First-principles data

Calculations on the reactant complex of the gas-phase oxidative addition NbHCp2 + HCl → NbH2Cp2Cl (triplet) with PW6B95-D3(BJ)//ωB97X-D3(BJ) (remark: not checked against measurements) yield a 298 K enthalpy referenced to the isolated reactants of -30.9 kJ/mol.
Calculations on As_Ga substitutional defect at a 30° Shockley partial with Ga core in gallium phosphide (F-43m) (Burgers vector 1/6⟨112⟩, line along ⟨110⟩, glide plane (111), core structure: glide set, with its core atoms paired along the line, one defect per 15.4 Å of line) with HSE06 on r2SCAN geometries (remark: the same calculation in r2SCAN missed its lab check in Si; includes the potential of a charged line, which depends on the cell) yield a defect–dislocation binding energy at midgap E_F, q = +2 at the core and q = +1 in the bulk, positive for attraction of 1.65 eV, a segregation energy to the dislocation for charge state +2, sign chosen so that positive means attraction of 1.97 eV and a segregation energy to the dislocation for charge state +1, sign chosen so that positive means attraction of 1.53 eV.
Calculations on the aqueous cleavage of the Si-N bond of SiF3-NHSiH3 (a cluster model of silicon nitride) by HF (1 further explicit water, etchant at 1 mol/L, associative path) with DLPNO-CCSD(T)/CBS//B3LYP-D4 plus ωB97M-V/SMD solvation (remark: this method missed its lab check; rough, as its top isn't a saddle; ωB97M-V's Si-N barriers are far below those from measured etch rates) yield a ΔG‡(25 °C, largest rise from reactants or any earlier minimum) of 56.3 kJ/mol and a log10 of the per-bond transition state theory rate in s⁻¹ at 25 °C in 1 M etchant of 2.9.
With r2SCAN+rVV10, we obtain for a free-standing (111) slab of monoclinic (P21/c) ZrO2 with 6 cation layers (bare slab, 2 Al_Zr + 1 V_O per 49 Å² cell, Al in the 2nd cation layer) (remark: this method missed its lab check) a ΔE_seg vs. mid-slab site (< 0 if segregation is favored) of -0.468 eV per Al.
With HSE06 on r2SCAN geometries, we obtain for an In atom (bonded to 5 O; 3.99 Å from the defect) at an O vacancy holding one H (charge -1; as H on metal; the missing O was bonded to 4 In; nearest metals In at 1.8 Å, In at 1.9 Å, In at 2.1 Å, In at 2.8 Å and Ga at 3.7 Å) in In-Ga-Zn oxide (amorphous, 5:1:3 metal atomic ratio) (remark: such values missed their lab check, which had only other elements; a learned potential made the glass; it may ionize in a larger cell; metals trap two of the electrons, and in HSE06 such forms are almost never as stable as charge +1) a C_Q(¹¹⁵In) of 285 MHz.
With r2SCAN+rVV10//rev-vdW-DF2, we obtain for the reaction Cu(dmap)2* → Cu(dmap)* + dmap* on Al-terminated θ-CuAl2(001) precovered with 2.7 CH3CH(CH2)CH3 per nm² (1.83 nm² cell, dmap: 1-dimethylamino-2-propoxide) (remark: the same calculation in rev-vdW-DF2 missed its lab check on clean surfaces' barriers; the surface itself rearranges; the layer rearranges into a higher form than its reference, and a lower one may exist; the search may have missed a lower arrangement of the layer) an E_TS − E_IS, with the adsorbed reactant as initial state of 0.10 eV.
With PBEsol at r2SCAN's lattice, we obtain for S on C's site next to Ti on Si's site in 4H-SiC (P63mc) (4H polytype, charge +2, C3v symmetry) an average S–Si bond length over 3 bonds to the defect S of 2.190 angstrom.
With ωB97M-V//r2SCAN+rVV10, we obtain for the reaction N2H4 → NHNH2* + H* (dissociative adsorption) on clean (110) surface of InAs (lateral cell area of 1.57 nm²) (remark: r2SCAN+rVV10 missed its lab check on barriers) a transition-state energy relative to the adsorbed state of 2.16 eV, a ΔE_TS with reactants at infinite separation as reference of 0.92 eV and a reverse barrier height E_b,rev of 0.29 eV.
With ωB97M-V/C-PCM//B3LYP-D4, we obtain for acidic W–O hydrolysis (cluster: WO2(OH)-OWO2OH, model for: WO3, etchant: aq. H3O⁺) (3 extra explicit H2O, [etchant] = 1 M, hydrolysis pathway) (remark: this method missed its lab check; the change with temperature is unreliable; the metal has fewer neighbors than in many solids, so may react far more easily than its film; the metal may hold too few waters; ωB97M-V's barriers on metals are below measured ones; forms with a further bridge, which can be much lower, were left out) a log10 of the per-bond transition state theory rate in s⁻¹ at 80 °C in 1 M etchant of 3.9 and a log10 of the per-bond transition state theory rate in s⁻¹ at 160 °C in 1 M etchant of 5.5.
Calculations on interstitial F in a stack of amorphous Ta2O5 between TiN(001) electrodes with 5.2 extra O per nm² (N = 8.6×10¹³ cm⁻², 2.0 Å from the electrode's outermost plane at interface 1) with r²SCAN (remark: one site in one model; only its sign was checked against measurements) yield a change in electron barrier height, ΔΦ_B,n (positive = higher EWF) of 0.16 eV.
Calculations on the perovskite phase of BaSnO3 (pseudomorphic (111) layer, equibiaxial strain 0%, crystal symmetry R-3c, pseudocubic axis convention a ≤ b ≤ c) with GGA-PBEsol (remark: the same calculation in r2SCAN+rVV10 missed its lab check; its symmetry isn't settled; the gap is narrow, which makes responses unsure; r2SCAN+rVV10 missed a lab check of how strain shifts anatase's soft mode) yield a soft-mode share of the a-axis lattice permittivity of 0.37, a soft-mode share of the b-axis lattice permittivity of 0.37 and a soft-mode fraction of the ionic dielectric constant along c of 0.37.
Calculations on the reaction AlH(CH3)2* → Al(CH3)2* + H* on Al-terminated γ-TiAl(110) precovered with 7.3 I per nm² (lateral cell area: 1.37 nm²) with harmonic transition-state theory on optB88-vdW//rev-vdW-DF2 (remark: the same calculation in rev-vdW-DF2 missed its lab check on clean surfaces' barriers; the surface itself rearranges; the layer rearranges into a lower form than its reference; an adsorbed state may be short-lived; the layer has a lower arrangement that the search missed; counts from the reactant's rearranged layer; the search may have missed a lower arrangement of the layer; may include a further rebuilding of the surface; the barrier may be too low, as DFT didn't follow the whole path) yield a 200 °C forward rate constant, log10(k/s⁻¹) of 8.4, a 300 °C forward rate constant, log10(k/s⁻¹) of 9.1, a 400 °C forward rate constant, log10(k/s⁻¹) of 9.6 and a log10 k_b (s⁻¹ per site, unit coverages) at 300 °C of 2.3.
Calculations on an O atom (bonded to 1 In and 2 Ga; 2.78 Å from the defect) at interstitial H (charge -1; as H on metal; nearest metals Ga at 1.7 Å, Zn at 1.9 Å, Zn at 2.6 Å, Ga at 3.1 Å and Ga at 3.3 Å) in In-Ga-Zn oxide (amorphous, 1:4:1 metal atomic ratio) with LAK on r2SCAN geometries (remark: such values missed their lab check; a learned potential made the glass; usually not the lowest form at this charge) yield a nuclear quadrupole coupling constant C_Q of ¹⁷O of 4.85 MHz.
With rev-vdW-DF2, we obtain for the reaction O2* → 2 O* on Ir(111) precovered with 2.5 Me-amd per nm² (1.61 nm² cell, Me-amd: N,N'-dimethylacetamidinate) (remark: this method missed its lab check on clean surfaces' barriers; an adsorbed state may be short-lived) an E_TS − E_IS, with the adsorbed reactant as initial state of 0.05 eV.
With HSE06 + one-dimensional multiphonon theory, we obtain for Au on Ga's site in beta-Ga2O3 (C2/m) (on the Ga site with 6 O neighbours at a mean 2.00 Å, net spin 0 μB at charge +2 and 1 μB at charge +1) (remark: the host also self-traps holes; the repulsion is overstated; such values missed their lab check badly, and real capture can be far faster) a σ_p (direct multiphonon, 300 K, q = +1) of 3.6e-20 cm², a σ_p (direct multiphonon, 150 K, q = +1) of 1.3e-21 cm², a σ_p (direct multiphonon, 450 K, q = +1) of 1.6e-19 cm², a direct multiphonon hole capture coefficient at 300 K for the defect in charge state +1 of 2.2e-13 cm³/s and an E_a(σ_p) near 300 K, q = +1 before capture of 0.10 eV.
With r²SCAN, we obtain for a Zn atom (bonded to 4 O; 3.45 Å from the defect) at an O vacancy (charge 0; the missing O was bonded to 1 In, 1 Ga and 2 Zn; nearest metals Ga at 1.5 Å, Zn at 1.7 Å, Zn at 2.1 Å, In at 2.4 Å and Zn at 3.4 Å) in In-Ga-Zn oxide (amorphous, 4:2:3 metal atomic ratio) (remark: not checked against measurements; a learned potential made the glass; with the core hole its sign may differ) an initial-state ΔBE(Zn 1s) vs. the Zn mean in the defect-free film of -0.31 eV and an initial-state chemical shift of the Zn 1s XPS binding energy from the same atom's defect-free value of -0.06 eV.
With rev-vdW-DF2//r2SCAN+rVV10, we obtain for the etch step (*N)2(*NH)Si(OCH3) + HF(g) + H2O(g) → (*N)2(*NH)SiF + CH3OH(g) + H2O(g) (HF replacing OCH3, with H2O as the proton's relay) on β-Si3N4(0001) surface with 6.0 NH2 groups and 6.0 NH groups per nm² (1.50 nm² slab model) (remark: r2SCAN+rVV10 missed its lab check on barriers; a lower path may exist; a proton is already shared or passed in the adsorbed state) an intrinsic activation barrier (referenced to the adsorbed reactants) of 1.80 eV.
With r2SCAN+rVV10, we obtain for a neutral Bi atom on Si's site in clean silicon (111) surface with a 2×2 array of adatoms (lateral cell area of 1.54 nm²) (remark: this method missed its lab check; the reference's carrier lies at the surface, so it depends on that one's depth) a segregation energy from the sixth atomic layer to an adatom site, negative if favourable of -2.24 eV, an energy of segregation from the sixth to the first (top) atomic layer at a site carrying an adatom, negative when favourable of -1.45 eV, a ΔE_seg(6→1, 3-fold site), negative = favourable of -2.00 eV, an energy change on moving the atom from the sixth layer to the second layer of -0.80 eV and a subsurface segregation energy from layer 6 to layer 3, negative if favored of -0.48 eV.
Calculations on the reaction O-SiH2(NEt2)* + N2H4 → O-SiH2(NHNH2)* + HNEt2 (co-reactant's ligand exchange; following O-H* + SiH2(NEt2)2 → O-SiH2(NEt2)* + HNEt2; the grafted Si is bonded to one O of the surface) on α-cristobalite SiO2(101) at a hydroxyl coverage of 4.9 nm⁻² (one OH per silanol Si) (lateral cell size 1.63 nm²) with rev-vdW-DF2//r2SCAN+rVV10 (remark: not checked against measurements; the by-product is still bonded) yield a net energy change for adsorption plus surface reaction, starting from separated reactants and excluding product desorption of -0.13 eV and an E_des of the gas-phase product of 0.26 eV.
Calculations on polar orthorhombic (Pca21) HfO2 with Sc on 6.25% of the cation sites and compensating vacancies on 1.56% of the O sites ((001) film at -2% biaxial strain, one quasi-random Hf30Sc2O63 cell, uniform polarization reversal with the polar and spacer layers swapping roles) with GGA-PBEsol (remark: not checked against measurements) yield a ferroelectric switching barrier of 67.2 meV per formula unit, an energy of the switched state relative to the initial state, with the dopant sites unchanged of 17.7 meV per formula unit and a spontaneous polarization P_s (half the switched charge along c) of 55.9 μC cm⁻².
With LC-ωPBE-D3(BJ)/SMD//B3LYP-D4, we obtain for the aqueous reaction HF + H5FO9Si6 (SMILES F[Si]12O[SiH]3O[SiH]4O[SiH](O3)O[SiH](O[SiH](O4)O1)O2) → H6F2O9Si6 (SMILES O[SiH]1O[SiH]2O[SiH](O1)O[SiH]1O[SiH](O2)O[Si](F)(F)O1) (1 mol dm⁻³ in pure water, undissociated forms, no explicit solvent) (remark: checked against only a few measurements; the continuum hydrates HF too weakly) a ΔG_rxn at 25 °C of -7.9 kJ/mol.
With PBE0-D3(BJ) on r2SCAN+rVV10 geometries, we obtain for the reaction Si-C + HCl → Si-Cl + H-C of one molecule with one Si-C bond in amorphous SiOCN (hydrogen content 11 at.%, cell composition Si40O40N18C10H14) (typical bond, 1.88 Å, Si bonded to 2 O, 1 N, 1 C, leaving C to 4 Si at 105°, 111° and 122° from the bond) (remark: not checked against measurements; the glass is a bond-switching model) an energy of the molecular precursor state relative to the gas-phase molecule plus the empty glass of -0.47 eV.
With BEEF-vdW on rev-vdW-DF2 geometries, we obtain for an ordered monolayer of the silanetriol C10H7F17O3Si (O-H* + R-Si(OH)3 → O-Si(OH)2R* + H2O, R = 1H,1H,2H,2H-perfluorodecyl) on hydroxylated monoclinic HfO2(001) at a bridging-OH density of 7.6 nm⁻² (molecules packed at 3.79 per nm², 1 to a cell) (remark: this kind of calculation missed its lab check; such changes were mostly too negative; the silanes aren't cross-linked) a work function shift relative to the uncoated surface, from the vacuum potential step in the absence of band bending of 1.33 eV.
With LAK on r2SCAN geometries, we obtain for an O atom (bonded to 4 Zn at 1.92 to 2.04 Å) (the lower in coupling of 2 such) in In-Zn-O in the amorphous phase (In:Zn at. ratio 1:5) (non-defective cell, melt-quench realization 3) (remark: such values missed their lab check; a learned potential made the glass) a nuclear quadrupole coupling constant C_Q of ¹⁷O of -2.12 MHz.